First-principles data

## hydroxylated (101) surface of α-cristobalite SiO<sub>2</sub>, 4.9 OH nm⁻², all single silanols, reaction O-Fe(acac)2* + H2O → O-Fe(OH)(acac)* + Hacac (co-reactant's ligand exchange; following O-H* + Fe(acac)3 → O-Fe(acac)2* + Hacac; the grafted Fe is bonded to one O of the surface), 1.63 nm² cell
RPBE//r2SCAN+rVV10 results
remark: r2SCAN+rVV10 missed its lab check on barriers; a higher saddle may lie on the way; a lower path may exist
barrier height referenced to the adsorbed state: 0.60 eV
energy of the transition state above the separated reactants: 0.25 eV
reverse reaction barrier relative to the adsorbed product state: 0.06 eV
max(E<sub>j</sub> − E<sub>i</sub>) over all states i and later states j of the reaction path, including the desorbed state: 0.60 eV

## orthorhombic NiSi (Pnma, orthorhombic), rhodium in an interstitial position
r²SCAN results
remark: not checked against measurements; it pushes an atom of Ni off its site
heat of solution of Rh from bulk rhodium: 0.07 eV

## cubic GaAs, antisite gallium on the arsenic sublattice adjacent to an arsenic-site vacancy, charge 0, spin 1/2, about C1 symmetry, nucleus: Ga with 3 As at 2.43 to 2.51 Å and 1 Ga at 2.48 Å, 2.48 Å from the atom with the most spin
HSE results
N↑ − N↓ in the atom's Voronoi cell: 0.133 electrons
PAW-sphere s spin population of the atom: 0.033 electrons
PAW-sphere p spin population of the atom: 0.089 electrons
d contribution to the site's PAW-sphere spin magnetisation: 0.007 electrons

## homogeneous gas-phase abstraction Al(CH<sub>3</sub>CH(CH<sub>3</sub>)O)(CH<sub>3</sub>)<sub>2</sub> + NH<sub>2</sub> ⟶ Al(CH<sub>3</sub>CH(CH<sub>2</sub>)O)(CH<sub>3</sub>)<sub>2</sub> + NH<sub>3</sub>
ωB97M-V//ωB97X-D3(BJ) results
Eckart tunneling coefficient of the highest-lying transition state at 100 °C: 1
Eckart tunneling coefficient of the highest-lying transition state at 200 °C: 1
Eckart tunneling coefficient of the highest-lying transition state at 300 °C: 1
Eckart tunneling coefficient of the highest-lying transition state at 400 °C: 1